Calculations on Cr substituting for Sb in Cu3SbS4 (Pmn21) (1 in 4) with DFT-PBEsol yield a ΔE_sub of -1.0 eV.